First-principles data

formula; symmetry; method; ΔHf [eV per atom]
InAl(BO3)2; R32, no. 155; DFT-r2SCAN; -2.61
Sr2AlSbO5; P21, no. 4; DFT-r2SCAN; -2.72
Ba4CaGe; P4/mmm, no. 123; DFT-r2SCAN; -0.35
InTaO2; Pmm2, no. 25; DFT-r2SCAN; -2.11